First-principles data

zb-Zn0.67Mg0.33O:Be with Be on 4.17% of cation sites (σ = 0, single SQS configuration, Zn30Mg16Be2O48) was studied in LDA (remark: the same calculation in HSE06 missed its lab check), where its calculated VBM–CBM gap (counting any defect levels) equals 1.62 eV.
Within HSE06 on r2SCAN+rVV10 geometries, polar Pca2₁ HfO2 with anion-site N at 3.12% and charge-compensating O vacancies at 1.56% of the O sites ((111)-oriented film, +2% biaxial strain, Hf32O61N2 supercell) (remark: not checked against measurements) is found to have a calculated VBM–CBM gap (counting any defect levels) of 4.78 eV.
Within HSE06 on r2SCAN+rVV10 geometries, Sr and Zr co-doped wurtzite GaN (25% and 25% of cation sites, respectively) (σ = 0, single SQS configuration, Ga24Sr12Zr12N48) (remark: this method missed its lab check) is found to have a calculated VBM–CBM gap (counting any defect levels) of 2.28 eV.
polar orthorhombic (Pca21) ZrO2 with Ge on 3.12% of the cation sites and Sn on 3.12% of the cation sites (stress-free, one quasi-random Zr30GeSnO64 cell) was studied in HSE06 on r2SCAN+rVV10 geometries (remark: not checked against measurements), where its calculated VBM–CBM gap (counting any defect levels) equals 5.31 eV.
polar o-HfO2 with 6.25% of the cations replaced by Er and 1.56% of the O sites left vacant as compensation ((111) film biaxially strained by 0%, one Hf30Er2O63 SQS, P reversal in 32 f.u., lowest path found, path unconstrained) was studied in HSE06 on r2SCAN+rVV10 geometries (remark: 4f levels left out), where its calculated VBM–CBM gap (at the transition state) equals 5.54 eV.
bilayer of CdI2-type ZnCl2 on PtS2 in parallel AbC BcA stacking (sites lettered from the bottom) (anion positions in capital letters, lowest plane first, strained to remove the lattice mismatch) was studied in HSE06 on r2SCAN+rVV10 geometries (remark: not checked against measurements), where its calculated VBM–CBM gap equals 2.68 eV.
Within HSE06 on r2SCAN+rVV10 geometries, Ga-substituted wurtzite Zn0.67Mg0.33O (cation-site fraction 8.33%) with compensating cation vacancies (cation-site fraction 4.17%) (σ = 0, single SQS configuration, Zn26Mg16Ga4O48) (remark: this method missed its lab check) is found to have a calculated VBM–CBM gap (counting any defect levels) of 2.76 eV.
polar o-Hf0.5Zr0.5O2 with 6.25% of the cations replaced by Ca and 3.12% of the O sites left vacant as compensation ((111) epitaxial film, biaxial strain of 0%, alloy modelled by one Hf15Zr15Ca2O62 SQS, spatially uniform switching by oxygen transit through the metal planes, via Pbcm) was studied in HSE06 on r2SCAN+rVV10 geometries, where its calculated VBM–CBM gap (at the transition state) equals 4.84 eV.
Within r²SCAN, polar o-HfO2 with 12.5% of the cations replaced by Gd and 3.12% of the O sites left vacant as compensation (-2% biaxial strain relative to the polar phase's (111) plane, lowest-energy orientation for this phase, one Hf28Gd4O62 SQS cell) (remark: not checked against measurements; 4f levels left out) is found to have a calculated VBM–CBM gap (counting any defect levels) of 4.33 eV.
Within rev-vdW-DF2 with spin-orbit coupling, a pair of identically oriented GaS monolayers stacked as AbbA BccB (2 GPa pressure applied perpendicular to the layers, first letter is the lowest site, anion sites in capitals) (remark: not checked against measurements) is found to have a calculated VBM–CBM gap of 1.91 eV.
polar o-Hf0.5Zr0.5O2 with 12.5% of the cations replaced by Al and 3.12% of the O sites left vacant as compensation (0% biaxial strain relative to the polar phase's (111) plane, lowest-energy orientation for this phase, one Hf14Zr14Al4O62 SQS cell) was studied in PBEsol (remark: not checked against measurements; the best-oriented polar phase is strongly distorted), where its calculated VBM–CBM gap (counting any defect levels) equals 3.39 eV.
the antipolar Pbca phase of ZrO2 with Sr substituted on 6.25% of the cation sites and 3.12% of the O sites vacant for charge compensation (0% biaxial strain relative to the polar phase's (111) plane, lowest-energy orientation for this phase, one Zr30Sr2O62 SQS cell) was studied in r2SCAN+rVV10 (remark: not checked against measurements), where its calculated VBM–CBM gap (counting any defect levels) equals 4.16 eV.
wurtzite Al0.67Sc0.33N with Y on 16.7% of the cation sites ((0001) film at +3% biaxial strain, one quasi-random Al24Sc16Y8N48 cell, uniform polarization reversal through the layered hexagonal structure) was studied in HSE06 on r2SCAN+rVV10 geometries, where its calculated VBM–CBM gap (at the transition state) equals 2.10 eV.
Within HSE06 on r2SCAN+rVV10 geometries, perovskite (SrTiO3)_8 containing 6 Sr-site Nd and 6 Ti-site Al (one quasi-random cell, stress-free, space group Amm2) (remark: not checked against measurements; 4f levels left out) is found to have a calculated VBM–CBM gap of 4.46 eV.
Within HSE06 on r2SCAN+rVV10 geometries, antipolar ZrO2, orthorhombic, SG 61 (Pbca) (polar-phase (101) in-plane lattice, ε_∥ = -2%, this phase in its lowest-energy epitaxial orientation) (remark: not checked against measurements) is found to have a calculated VBM–CBM gap of 5.50 eV.
Within LDA, a TiO2/SiO2 superlattice (anatase structure, (100) orientation) (alternating blocks of 2 and 1 cation layers, unstressed cell, SG P1) (remark: not checked against measurements) is found to have a calculated VBM–CBM gap of 2.21 eV.